Computed values

With DFT-r2SCAN, we obtain for O6Pb2PtZn [R3, #146] (R3 site ordering, fraction of unlike pairs = 40%) (remark: doubtful: it includes the strain energy of another functional's geometry) a total energy with respect to the R3 configuration with 68% unlike-atom pairs of -18.26 meV atom⁻¹.